{"compound": "SnAt2", "space_group": "#166", "system": "cell parameters taken from PbAt2", "method": "r²SCAN+rVV10", "harmonic mean of the directional hole effective masses [m_0]": 0.665}
{"compound": "Ag4La3SbO4S4", "space_group": "#107", "method": "MS2", "harmonic mean of the directional hole effective masses [m_0]": 1.179}
{"compound": "ordered ZnS0.25Se0.75", "space_group": "#38", "system": "uniaxial strain ε = -1.5% along [010]", "method": "DFT-PBEsol", "harmonic mean of the directional hole effective masses [m_0]": 0.269, "energy relative to the unstrained structure [meV atom⁻¹]": 1.364, "longitudinal stress in uniaxial tension (+) or compression (−) [GPa]": -1.268}
{"compound": "MgBeMn2Te4", "space_group": "#160", "method": "HSE12s", "remark": "not the ground state", "harmonic mean of the directional hole effective masses [m_0]": 0.367, "maximum site-projected spin moment [μB]": 4.740}
{"compound": "Pb2HfSnO6", "space_group": "#225", "method": "DFT-r2SCAN", "remark": "doubtful", "harmonic mean of the directional hole effective masses [m_0]": 0.838}
{"compound": "Cs2PdHg2Cl8", "space_group": "#12", "system": "cell parameters taken from Rb2PdHg2Cl8", "method": "SCAN+rVV10", "remark": "doubtful", "harmonic mean of the directional hole effective masses [m_0]": 6.678}
{"compound": "SnGe4Se3Te2", "space_group": "#107", "system": "+2% (110) biaxial strain", "method": "LAK", "harmonic mean of the directional hole effective masses [m_0]": 0.112}
{"compound": "Ca2HgO2I2", "space_group": "#12", "method": "DFT-PBEsol", "harmonic mean of the directional hole effective masses [m_0]": 0.570}